Q: What does r²SCAN with HSE06 band edges give for a Pb vacancy in ZrPbO4 in No. 88?
A: The ZPL (h⁺ capture at q = +3) is 1.77 eV and the reorganisation energy λ for hole capture by a centre of charge +3 is 1.72 eV.

Task: estimate the r²SCAN with HSE06 band edges result for Al-site Mg in Al5As3S3 in No. 25 (Wyckoff site 2g, x = 0, y = 0.35, z = 0.03) (remark: further charges may be stable).
Answer: 0–0 transition energy for electron capture starting from charge state 0 1.59 eV, lattice relaxation energy for electron capture by the 0 charge state 0.66 eV, avg. phonon energy (e⁻ capture at q = 0) 38 meV, lower limit of the Huang-Rhys parameter for electron capture at q = 0 17.4, classical ΔEb for nonradiative electron capture at charge 0 0.33 eV and free-to-bound emission peak (radiative electron capture, initial q = 0) 0.94 eV